Computed values

Formula	Case	Theory	Remark	Common logarithm of the equilibrium monomer content at 100 °C, as a fraction of formula units	Common logarithm of the equilibrium monomer content at 200 °C, as a fraction of formula units	Common logarithm of the equilibrium monomer content at 300 °C, as a fraction of formula units	Common logarithm of the equilibrium monomer content at 400 °C, as a fraction of formula units
gaseous MoO2Br2	10 Pa in a N₂ background of 100 Pa	CCSD(T)//PBE0-D3(BJ)	not checked against measurements	0.0	0.0	0.0	0.0
gaseous TaBr5	10 Pa in a N₂ background of 100 Pa	ωB97M(2)//PBE0-D3(BJ)	not checked against measurements	0.0	0.0	0.0	0.0
gaseous Al(CH3)2Cl	10 Pa in 100 Pa of N2	ωB97M(2)//PBE0-D3(BJ)	not checked against measurements	-1.8	-0.1	0.0	0.0
gaseous ScCl3	10 Pa in a N₂ background of 100 Pa	r2SCAN-D4//PBE0-D3(BJ)	not checked against measurements	-7.5	-4.5	-2.6	-1.2